gaseous SiBr(NMe2), name: bromo(dimethylamido)silicon / G0W0@ωB97X-D3(BJ)//ωB97X-D3(BJ) (remark: not checked against measurements) / binding energy of occupied level 12 counted down from the HOMO, degenerate levels counted once: 21.3 eV / binding energy of occupied level 13 counted down from the HOMO, degenerate levels counted once: 23.5 eV / binding energy of occupied level 14 counted down from the HOMO, degenerate levels counted once: 23.6 eV / binding energy of occupied level 15 counted down from the HOMO, degenerate levels counted once: 28.4 eV